## Ge(100)-p(2×2) (clean, buckled dimers), surface Ge atom (bonded to 3 Ge, and to S of the adsorbate; 0.7 Å below the adsorbate-free surface's top heavy atom) beside intact adsorbed H2S, surface concentration Γ = 0.78 nm⁻²
HSE06 ΔSCF on r2SCAN+rVV10 geometries results
remark: its lab check passed, but had no case like this; a 3p hole stands in for the 3d one
core-level Ge 3d5/2 binding energy (from the vacuum level of the adsorbate-free surface, calibrated to one measured line): 34.25 eV
core-level Ge 3d5/2 binding-energy shift (relative to the substrate's own line): 0.42 eV

## bare C54-phase TiSi2(001), Ge atom (bonded to 2 Si of the surface) of reacted GeCl4 (split into Ge (on Si) and 4 × Cl (on Ti)), surface concentration Γ = 0.64 nm⁻²
PBEsol ΔSCF on r2SCAN+rVV10 geometries results
remark: its lab check passed, but had no case like this; the thin slab distorts; the surface is metastable, as it has a lower form; a 3p hole stands in for the 3d one; other products may be lower
core-level Ge 3d5/2 binding energy (from the Fermi level, calibrated to one measured line): 29.12 eV

## bare AlN(10-10) surface, Ge atom (in GeH3; bonded to 3 H, and to N of the surface) of reacted GeH4 (split into GeH3 (on N) and H (on Al)), surface concentration Γ = 1.08 nm⁻²
r2SCAN ΔSCF on r2SCAN+rVV10 geometries results
remark: its lab check passed, but had no case like this; a 3p hole stands in for the 3d one; other products may be lower
core-level Ge 3d5/2 binding energy (from the vacuum level of the adsorbate-free surface, calibrated to one measured line): 36.11 eV

## Si0.5Ge0.5(100), with OH on each dimer's Si and H on its Ge, on alternate sides of the row, surface Ge atom (bonded to H, Si and Ge, and to Si of the adsorbate; 1.5 Å below the adsorbate-free surface's top heavy atom) beside reacted SiH2I2 (split into H2ISi (on Ge) and I (on Si)), coverage 0.82 per nm²
PBEsol ΔSCF on r2SCAN+rVV10 geometries results
remark: its lab check passed, but had no case like this; one random arrangement of the alloy; a 3p hole stands in for the 3d one; other products may be lower
core-level Ge 3d5/2 binding energy (from the vacuum level of the adsorbate-free surface, calibrated to one measured line): 33.62 eV
core-level Ge 3d5/2 binding-energy shift (relative to the substrate's own line): 0.25 eV